DFT results

- ThCr2Si2-type Co₂SrSi₂ (I4/mmm, No. 139), +0.5% (001) biaxial strain: DFT-PBEsol (remark: without LO-TO splitting) highest Γ-point phonon frequency 393 1/cm
- Al₇Ir (Cmmm, No. 65): DFT-PBEsol (remark: without LO-TO splitting) highest Γ-point phonon frequency 381 1/cm